r2SCAN run on β-Ga2O3, H_i-Ge_Ga pair, net charge 0, at the Ga lattice position having 4 O atoms 1.84 to 1.87 Å away finished: net Bader charge of one gallium atom located 3.6 Å from the center of the defect, for the lower-valued of 2 kinds of site there = 1.91 e, Bader charge of one Ga atom 3.6 Å from the defect center (higher value of the 2 types at that distance) = 2.00 e, QTAIM charge of a single Ga atom 3.7 Å away from the defect centre = 1.99 e, QTAIM charge of a single Ga atom 3.8 Å away from the defect centre = 1.91 e, QTAIM charge of a single Ga atom 4.2 Å away from the defect centre = 1.99 e
r2SCAN on r2SCAN+rVV10 geometries run on GaN(10-10), with one NH2 on each top Ga and one H on each top N, Ga atom (in CH5GaN; bonded to N and C, and to 2 N of the surface) of the adsorbed product of the step N-GaMe2* + NH3 → N-GaMe(NH2)* + CH4 (earlier: GaMe3 binds at N-H and loses Me as CH4), coverage 1.01 per nm² (remark: the product may have lower forms) finished: ground-state QTAIM charge of Ga = 1.53 e, Bader charge on Ga in the core-hole state, including the charge of the hole = 1.85 e, change in adsorbate Bader electron population from the ground state to the core-hole state (overestimates electron transfer) = 0.37